DFT results

| Formula | Case | Method | Energy of mixing from CoCl2 and CoI2 as such sheets [meV/atom] |
|---|---|---|---|
| Co2ICl3 | sheet | PET-OMat-S (machine-learned potential) | 21.86 |